MgNa2Te2 (space group Ibam, No. 72) by r2SCAN+rVV10 => effective hole mass along the crystallographic c axis 0.64 m₀, m_h* (∥ b) 1.1 m₀, hole effective mass along a 3.9 m₀
In3O4F (space group Cc) by HSE06 => calculated minimum direct energy gap 2.71 eV, calculated SOC-corrected band gap 2.71 eV
Rb2SrV4O12 (space group P4/nbm) by r2SCAN => mean atoms-in-molecules (AIM) basin volume for Rb 25.8 Å3, mean atoms-in-molecules (AIM) basin volume for Sr 16.9 Å3, mean atoms-in-molecules (AIM) basin volume for V 7.8 Å3, mean atoms-in-molecules (AIM) basin volume for O 18.0 Å3
Cl5IIn6 (space group C2/m, No. 12) by r2SCAN+rVV10 => calculated energy gap 1.12 eV